{"formula": "BiNiBa2O6", "sg": "Fm-3m", "case": "Mn atom occupying a Ni lattice site, substituted fraction x = 1/4", "xc": "OFR2", "remark": "doubtful: it includes the strain energy of another functional's geometry", "substitution energy E_sub [eV]": -3.49}
{"formula": "Sr4As2Te", "sg": "I41/amd", "case": "Sn atom occupying an As lattice site, substituted fraction x = 1/8", "xc": "GGA-PBEsol", "remark": "doubtful", "substitution energy E_sub [eV]": 2.28}